Calculated properties

Task: estimate the r²SCAN+U result for CuPdPt2O6 (space group Cmmm).
Answer: electrons per atom (filled shells, O 2p) 4.9 and band centre from the valence band top (filled shells, O 2p) -5.05 eV

Task: estimate the DFT-r2SCAN result for Sc3PdGa2AlGe2 (space group Amm2).
Answer: electrons per atom (filled shells, Ga 4p) 2.4, band centre from the Fermi level (filled shells, Ga 4p) -3.97 eV, electrons per atom (filled shells, Al 3p) 2.3, band centre from the Fermi level (filled shells, Al 3p) -4.22 eV, electrons per atom (filled shells, Ge 4s) 1.3 and band centre from the Fermi level (filled shells, Ge 4s) -9.52 eV